{"formula": "layered perovskite Nb2LaLiO7", "sg": "I-4m2, tetragonal", "xc": "PBEsol", "electron effective mass [m₀]": 0.50}
{"formula": "IrMoW2O8", "sg": "Cmm2, orthorhombic", "xc": "r2SCAN", "remark": "doubtful", "avg. NN distance at the Mo site (6 neighbors) [Å]": 2.044}